{"compound": "a Si dangling bond (backed by three C) with As in place of the Si near the interface of nitrided SiO2 on the polar faces of 4H-SiC", "system": "0.7 Å into the 4H-SiC from interface 1, the Si face, (0001), of 4H-SiC against nitrided SiO2", "method": "r²SCAN", "remark": "one site in one model; shallow levels aren't counted", "charge state stable throughout the bandgap of 4H-SiC [e]": 0.00}